Computed values

* Sc5C (R-3m): MACE-MPA-0 (machine-learned potential) lowest optical phonon at the zone centre (negative if imaginary) 57.98 cm⁻¹
* kesterite Cu$_{2}$ZnGeTe$_{4}$, In$_\text{Ge}$ defect, site fraction 1/5: LDA (remark: doubtful: it includes the strain energy of another functional's geometry) substitution energy -0.61 eV